Calculated properties

Calculations on monoclinic strontium copper selenide SrCu2Se2 [C2/c] with r²SCAN (remark: doubtful: it includes the strain energy of another functional's geometry) yield a formation energy of -0.95 eV per atom.